First-principles data

[r2SCAN] Ba₄GeTeI₂ (P2/m, #10): a = 8.692 angstrom, b-axis length = 4.978 angstrom, c-axis length = 8.794 angstrom
[PBEsol] Ni₆GaAl₅ (Cmmm, #65): Debye temperature from elastic constants = 498.8 K
[MACE-MPA-0 (machine-learned potential)] InGa6Sb7 (P1), neutral In-on-Ga antisite (site 1 of 6), 28-atom cell, from the pure elements: defect formation energy = 0.1 eV
[SG4] InNiSb (F-43m), (110) surface, 8.7 Å film (remark: doubtful: it includes the strain energy of another functional's geometry): specific surface energy = 0.8 J/m2
[HSE06] Bi₂Se₃O₁₀ (C2/c, #15), substitutional As impurity at the O site (site 4 of 5), 1 in 20: calculated width of the largest electronic gap close to EF = 1.778 eV, calculated HOMO-LUMO gap = 1.778 eV, net μ_spin per cell = 1 μB
[v2-sregTM] Mn₂SnS₆ (C2/m, #12) (remark: doubtful: the gap is so narrow that the bands may be inverted): hole effective mass (harmonic mean over directions) = 1.013 m0
[HSE06] Zr₂Ir₆B (111) (Fm-3m, #225), 18.6 Å film: electronic density of states near the Fermi level (within about 0.2 eV) = 0.291 states/eV per atom
[r2SCAN] Mg₃RhGa₂ (010) (Immm, #71), 8.8 Å film: avg. NN distance rNN = 2.645 angstrom, distance between the top and bottom atomic planes of the slab = 6.883 angstrom, shortest interatomic distance d_min = 2.486 angstrom
[r2SCAN] HfTiGe (001) (I4/mmm, #139), 22.1 Å film: specific surface energy = 1.9 J/m2
[PBEsol] ZrNH (F-43m), (110) surface, 8.8 Å film: specific surface energy = 1.5 J/m2
[r2SCAN] In₄TaNb₃O₁₆ (C2, #5): density ρ = 6.682 g cm⁻³, avg. NN distance rNN = 1.958 angstrom, a = 9.687 angstrom, b-axis length = 11.60 angstrom, c-axis length = 7.082 angstrom, cell angle beta (conventional cell) = 132.8 degrees
[r2SCAN] ZrTiN (Pmn2₁, #31): electronic density of states near the Fermi level (within about 0.2 eV) = 0.456 states/eV per atom
[SG4] Ba₂IrO₃ (010) (Immm, #71), 4.0 Å film (remark: doubtful): work function φ = 1.4 eV
[TM] K₂CaSn₂S₄ (100) (C2/m, #12), 19.5 Å film (remark: doubtful: it includes the strain energy of another functional's geometry): specific surface energy = 0.3 J/m2
[LDA] L12 Ni₃Fe (311), 6.3 Å film: calculated bandgap = 0.0 eV
[BEEF-vdW] CaAgAl6 (P4/mmm), neutral Ag-on-Ca antisite, 32-atom cell: electronic density of states near the Fermi level (within about 0.4 eV) = 0.308 states/eV per atom